DFT results

## the reaction Rh(C2H4)2Cp(g) + 49/4 O2(g) → Rh(s) + 9 CO2(g) + 13/2 H2O(g)
ωB97M(2) with measured sublimation enthalpies results
remark: the same calculation in ωB97M-V missed its lab check
ΔH_298K for the reaction: -54.10 eV

## bare β-Si3N4(10-10), recoil ejection of N from the surface, kick along the outward normal to the N atom, which has 2 N-Si bonds to the surface and is outermost, 1.32 nm² cell at 0 K
DFT-r2SCAN results
mean length of its N-Si bonds to the surface (before the kick): 1.62 Å
Bader effective charge of the struck nitrogen atom before momentum transfer: -2.16 e
mean Bader charge on the bonded Si neighbors before the kick: 3.04 e

## decomposition of adsorbed Al(CH₃)₃ to adsorbed Al(CH₃)₂ and adsorbed CH₃ on Al/Co-terminated CoAl(110)
RPBE//rev-vdW-DF2 results
remark: it probably has a faster way to split; DFT didn't follow the whole path
forward barrier E_a,fwd, referenced to the adsorbed reactant: 0.09 eV
transition-state energy referenced to the vapor-phase reactant: -0.09 eV

## pristine TiN(100), benzaldehyde adsorbed, surface cell area 1.16 nm²
RPBE//r2SCAN+rVV10 results
remark: not checked against measurements
molecular adsorption energy (negative if bound): -0.11 eV

## Mn-doped, O-deficient tetragonal Hf₀.₅Zr₀.₅O₂ (P42/nmc) with Mn on 6.25% of cation sites and compensating vacancies on 3.12% of O sites, stress-free, Hf₁₅Zr₁₅Mn₂O₆₂ SQS supercell, one configuration
DFT-HSE06 results
remark: the same calculation in r2SCAN+rVV10 missed its lab check
orientationally averaged static dielectric constant, clamped cell: 44.0
minimum principal value of the static relative permittivity tensor at fixed strain: 20.3
intermediate principal low-frequency dielectric constant at constant strain, ionic plus electronic: 41.0
largest principal static ε_r at constant strain: 70.9

## B-doped layered hexagonal Al₀.₇₅Sc₀.₂₅N (8.33% of cation sites, layers held flat), in-plane cell vectors of the wurtzite phase's (0001) plane scaled by -3% biaxial strain, one special quasi-random Al₃₂Sc₁₂B₄N₄₈ cell
DFT-PBEsol results
remark: not checked against measurements
a: 3.114 Å
cell length c: 4.731 Å

## indium(III) antimonide (F4̄3m), substitutional Mn on the In site at the (111) intrinsic stacking fault, q = -1
DFT-r2SCAN results
m_Mn at the fault-plane nearest site: 4.49 μB
magnetic moment of the manganese atom at a site remote from the fault plane: 4.48 μB

## neutral V atom interacting with a neutral Xe atom in vacuum, lowest state identified, atoms colliding head-on, vs. initial relative kinetic energy
scalar-relativistic CCSD(T) results
remark: not checked against measurements
distance of closest approach r_0 at E = 1000 eV: 0.618 Å
distance of closest approach r_0 at E = 3000 eV: 0.4359 Å

## dissociation of adsorbed SiF₄ into SiF₃* and F* on Si-terminated NbSi₂(101̄2)
RPBE//rev-vdW-DF2 results
remark: not checked against measurements
reaction energy with each species adsorbed separately: 0.02 eV

## non-crystalline In–Ga–Zn oxide with [In]:[Ga]:[Zn] = 4:2:3, O atom (bonded to 1 In and 2 Ga; to 2 In and 1 Ga without the defect; 3.94 Å from the defect) at an O vacancy (charge +2; the missing O was bonded to 1 In, 1 Ga and 2 Zn; nearest metals Zn at 2.3 Å, Zn at 2.3 Å, Ga at 2.9 Å, Ga at 3.2 Å and In at 3.7 Å)
DFT-r2SCAN results
remark: not checked against measurements; a learned potential made the glass; includes a lasting rearrangement of the glass; without the cell's charged background, about 0.2 eV higher per unit of positive charge; with the core hole its sign may differ
O 1s BE shift (initial state only) vs. mean O BE of the defect-free film: -0.54 eV
initial-state chemical shift of the O 1s XPS binding energy from the same atom's defect-free value: -0.25 eV

## electron-impact dissociative attachment of HfCl₄(NH₃) gas forming HfCl₃(NH₃) and Cl⁻
CCSD(T)//ωB97X-D3(BJ) results
remark: not checked against measurements
reaction threshold energy from thermochemistry at 0 K: 1.65 eV

## cubic SiC (3C, F-43m) doped with 7.6×10²⁰ cm⁻³ N (1.56% of the C sites), periodic neutral impurities, r2SCAN lattice of the undoped host, spin-orbit coupling neglected
TASK on r2SCAN geometries results
remark: the same calculation in HSE06 missed its lab check
Fermi level relative to the valence band maximum: 2.407 eV
electron conductivity effective mass: 0.321 m_0
ħω_p: 1.80 eV

## methylated a-SiO₂ representing SiOCH, with surface densities of 2.8 nm⁻² for Si-CH₃ and 1.4 nm⁻² for OH, reaction O-H* + AlEt3 → O-AlEt2* + C2H6 (AlEt3 = triethylaluminium) at a full inhibitor layer of (dimethylamino)trimethylsilane (bound by SiMe3(NMe2) + H* → SiC3H9* + C2H7N; 0.7 per nm²), 1.45 nm² supercell, gas pressure 10 Pa
transition-state theory on r2SCAN+rVV10 results
remark: not checked against measurements; one patch of a glass that a learned potential made; the slab may have a lower form; with estimated vibrations
log₁₀ of the net reaction rate per surface site (s⁻¹) at 150 °C, side reactions ignored: -7.6
log₁₀ of the net reaction rate per surface site (s⁻¹) at 250 °C, side reactions ignored: -6.6
log₁₀ of the net reaction rate per surface site (s⁻¹) at 350 °C, side reactions ignored: -5.9

## a-HfO₂ slab with 6.7 surface OH per nm², reaction O-H* + HfCp(NMe2)3 → O-Hf(C5H5)(NMe2)2* + HNMe2 (HfCp(NMe2)3 = (cyclopentadienyl)tris(dimethylamido)hafnium) at a full inhibitor layer of trichloro(propyl)silane (bound by Si(nPr)Cl3 + H* → SiC3H7Cl2* + HCl; 2.5 per nm²), surface cell area 1.19 nm²
HSE06-D3(BJ)//r2SCAN+rVV10 results
remark: not checked against measurements; a higher saddle may lie on the way; a spectator ligand has slipped on or left its metal; an unconfirmed saddle; one patch of a glass that a learned potential made
E_TS relative to the separated reactants: 2.05 eV
barrier height measured from the adsorbed state: 2.95 eV
change in transition-state energy due to the inhibitor (inhibited − uninhibited, most favorable site on each): 3.80 eV

## amorphous Al₂O₃ surface with OH at an areal density of 7.2 nm⁻², F atom (in a molecule with no bond to the surface; bonded to S; F-S 1.57 Å) of intact adsorbed SF4, at a coverage of 0.90/nm²
r2SCAN on r2SCAN+rVV10 geometries results
remark: one small patch, and a learned potential made the glass; the surface is metastable, as it has a lower form; partly dissociated, with a bond stretched by over 18%; at best metastable, as a reacted form is lower
Bader charge on F in the ground state: -0.66 e

## solid C12H27B (SMILES CC(C)(C)B(C(C)(C)C)C(C)(C)C), molecular crystal, space group P63
PBE0-D4//rev-vdW-DF2 results
remark: the same calculation in rev-vdW-DF2 missed its lab check on differences between like compounds
static-lattice sublimation energy: 60.6 kJ/mol
heat of sublimation at 298 K: 57.6 kJ/mol
ΔE_disp (D4 part of the static sublimation energy): 75.6 kJ/mol

## Al(CH3CH(CH2)CH3) adsorbed on Al-terminated θ-CuAl2(001)
r2SCAN+rVV10//rev-vdW-DF2 results
remark: the same calculation in rev-vdW-DF2 missed its lab check
ΔE_f (vs. Al(s), CH₄(g), H₂(g)): 2.49 eV

## titanium monocarbide (Fm3̄m), W diffusing by the vacancy mechanism, on the Ti sublattice, in a pair with one Ti vacancy
DFT-r2SCAN results
remark: this method missed its lab check; a lower, disordered structure isn't counted; a lower path may be missing
diffusion activation energy at constant vacancy concentration: 5.60 eV

## clean tungsten (110) surface, reaction [C2H5S]* + Mo(CO)6 → [C2H5S]Mo(CO)5* + CO at a full inhibitor layer of ethanethiol (bound by EtSH → C2H5S* + ½ H2; 6.1 per nm²), less one molecule per cell,, 1.48 nm² supercell, gas pressure 10 Pa
transition-state theory on r2SCAN+rVV10 results
remark: not checked against measurements; an unconfirmed saddle; other bonds change too; with estimated vibrations
log₁₀ of the net reaction rate per surface site (s⁻¹) at 150 °C, side reactions ignored: -3.4
log₁₀ of the net reaction rate per surface site (s⁻¹) at 250 °C, side reactions ignored: -3.2
log₁₀ of the net reaction rate per surface site (s⁻¹) at 350 °C, side reactions ignored: -3.1

## CH₃C(C)CC(CH)CH₃* on Ru(101̄1)
rev-vdW-DF2 results
remark: this method missed its lab check
E_f (vs. CH₄(g), H₂(g)): 4.75 eV

## scandium monogermanide (Cmcm)
DFT-HSE06 results
remark: not checked against measurements
specific Sharvin conductance, (001) plane: 0.780 ×10¹⁵ S/m²
specific Sharvin conductance, (100) plane: 0.222 ×10¹⁵ S/m²
specific Sharvin conductance, (010) plane: 0.317 ×10¹⁵ S/m²
specific Sharvin conductance, (110) plane: 0.246 ×10¹⁵ S/m²
specific Sharvin conductance, (101) plane: 0.580 ×10¹⁵ S/m²
specific Sharvin conductance, (011) plane: 0.733 ×10¹⁵ S/m²

## non-crystalline In–Ga–Zn oxide with [In]:[Ga]:[Zn] = 1:1:2, Ga atom (bonded to 4 O; 3.46 Å from the defect) at interstitial H (charge -1; as a hydroxyl; nearest metals In at 2.5 Å, In at 2.6 Å, Zn at 2.6 Å, Zn at 2.8 Å and In at 2.9 Å)
HSE06 on r2SCAN geometries results
remark: such values missed their lab check; a learned potential made the glass; metals trap two of the electrons, and in HSE06 such forms are almost never as stable as charge +1
quadrupole interaction constant C_Q of the ⁷¹Ga nucleus: 13.9 MHz

## reaction IrCp(CO)2(g) + 2 Al(CH3)3(g) → IrAl(s) + Al(CH3)2Cp(g) + C2H4(g) + 2 CO(g) + 2 CH4(g)
rev-vdW-DF2 results
remark: this method missed its lab check, putting depositions too far uphill
ΔE_rxn (electronic): -1.30 eV
Δ_rG at 200 °C, p_i = 1 bar for every gas: -2.89 eV
Δ_rG at 300 °C, p_i = 1 bar for every gas: -3.21 eV
Δ_rG at 400 °C, p_i = 1 bar for every gas: -3.51 eV

## MoO2Cl2 adsorbed on Mo(110) precovered with 10.7 Si per nm², 1.12 nm² cell
r2SCAN+rVV10//rev-vdW-DF2 results
remark: the same calculation in rev-vdW-DF2 missed its lab check on clean surfaces; an adsorbed state may be short-lived; it may split as it lands
shift in adsorption energy vs. the clean surface (positive if weaker): 2.86 eV

## Rh2Si-terminated MnP-type RhSi(101) / 7 atomic planes of Ta-terminated rock-salt TaN(111) / Rh2Si-terminated MnP-type RhSi(101) junction, layers named in order from the bottom, domain matching 4:12:4 in surface cells, strain within 3.1%, close-packed rows offset in azimuth by 11° then 11° relative to the preceding layer, two leads crystallographically aligned
r2SCAN + Landauer transport results
remark: this method missed its lab check on sharp joins of pure metals; an idealized interface; a layer is distorted or partly rebuilt; sensitive to the cell, as the crystal has few channels
areal resistance: 21.5 fΩ m²
mean electron reflection probability: 80.0 %
conductance per area from the Landauer formula: 0.03721 ×10¹⁵ S/m²

## a-InGaZnO₄ at a low density of 5.24 g/cm³, O atom (bonded to 1 In and 3 Zn; 3.75 Å from the defect) at an O vacancy (charge +2; the missing O was bonded to 1 In, 1 Ga and 1 Zn; nearest metals In at 2.6 Å, Zn at 2.9 Å and Zn at 3.4 Å)
LAK on r2SCAN geometries results
remark: such values missed their lab check; a learned potential made the glass; includes a lasting rearrangement of the glass
electric quadrupole coupling constant C_Q of the O-17 nucleus: 1.95 MHz

## the gas-phase dissociative ionization e⁻ + WOF4(AsH3) → WOF4 + AsH3⁺ + 2 e⁻
ωB97M-V//ωB97X-D3(BJ) results
remark: not checked against measurements
reaction threshold energy from thermochemistry at 0 K: 10.06 eV

## polar o-Hf₀.₅Zr₀.₅O₂ with 3.12% of the cations replaced by Ca and 1.56% of the O sites left vacant as compensation, (111) film, -1% biaxial strain, Zr₁₆Hf₁₅CaO₆₃ SQS cell, homogeneous polarization switching via the tetragonal phase
r2SCAN+rVV10 results
mean anion displacement between the two polarization states, relative to the cations: 0.544 Å
effective charge of an anion over its travel: -1.97 e

## Si(111) with a full layer of F, one on each top Si atom, etch step (*Si)3Si• + NF3(g) → (*Si)3SiF + NF2(g) (the dangling bond taking F from NF3), 1.15 nm² supercell
r2SCAN+rVV10 results
remark: this method missed its lab check on barriers; semilocal DFT tends to lower or remove radicals' barriers
barrier height measured from the adsorbed state: 0.14 eV
transition state energy with respect to the separated reactants: -0.08 eV
activation energy of the reverse reaction, measured from the adsorbed products: 3.21 eV
maximum energy climb along the path through desorption, from any state to a later one: 0.14 eV

## polar orthorhombic (Pca21) Hf0.5Zr0.5O2 with Sr on 3.12% of the cation sites and compensating vacancies on 1.56% of the O sites, stress-free, one quasi-random Zr16Hf15SrO63 cell, uniform polarization reversal with the polar and spacer layers swapping roles
DFT-PBEsol results
remark: not checked against measurements
activation barrier for ferroelectric switching: 53.9 meV per formula unit
energy difference between the reversed and initial states at fixed dopant positions: 19.5 meV per formula unit
spontaneous polarization P_s (half the switched charge along c): 49.5 μC cm⁻²

## self-trapped holes (a peroxide at charge +2) in amorphous In2O3, on atoms within a few Å of an O site at the top of the valence band, originally bonded to In at 2.05 Å, In at 2.07 Å, In at 2.08 Å
DD-PBE0 results
remark: a learned potential made the glass; not checked against measurements, and a related check on crystals missed; a single hole may be bound too weakly; one site in one model; includes a lasting rearrangement of the glass
correlation energy U including structural relaxation: -0.53 eV

## heavily doped Ge (Fd-3m) with P substituting for 1.85% of the host atoms (8.1×10²⁰ cm⁻³), periodically repeated neutral dopants, lattice constants fixed at the undoped r2SCAN values, no SOC, L-point conduction band edge
DFT-r2SCAN results
remark: not checked against measurements
band velocity at E_F normalised to the undoped value after correction for band folding by the dopant array: 0.96
spectral weight of the unfolded band at the Fermi surface: 89 %
phosphorus admixture in the band at the Fermi energy: 7.3 %
host band weight on the substitution site before doping (at the Fermi surface): 1.9 %